Simulation summary

With GFN1-xTB (tight binding), we obtain for VPd7 in I4/mmm (uniaxial strain ε = -1% along [110]) an E(ε) − E(0) of 0.365 meV per atom and a uniaxial tensile stress (negative in compression) of -1.037 GPa.
With DFT (LDA), we obtain for CsRbCaI4 in I4mm an E_form of -1.9 eV/atom.
With r2SCAN+D3(BJ), we obtain for Hf3S3Se2Te in P3m1 ((0001)-plane biaxial strain: +2.25%) a minimum optical phonon frequency ω_min at the Γ point (imaginary modes negative) of 17.27 1/cm.
With MS1, we obtain for Ca2PF in Pmmn a V/N of 22 Å^3/atom.
With GLLB-SC, we obtain for AlB3N4 in P-4m2 (pressure: 12 GPa) a calculated minimum vertical band gap of 5.699 eV.
Calculations on V4SiSnC2 in P-6m2 (same cell size and shape as V4GaSnC2) with DFT-r2SCAN yield an average nearest-neighbor distance ⟨d_NN⟩ of 2.217 angstrom and a mean distance d_avg of the 12 nearest atoms from the Si site of 2.791 angstrom.
With DFT (LDA), we obtain for K2NaLuF6 in I4/m (remark: doubtful: it includes the strain energy of another functional's geometry) an E_form of -3.5 eV/atom.
Calculations on Ba2LaZrO6 in C2/m with DFT-HSE06 (remark: without LO-TO splitting) yield a maximum zone-center phonon frequency (no LO-TO splitting) of 675 1/cm.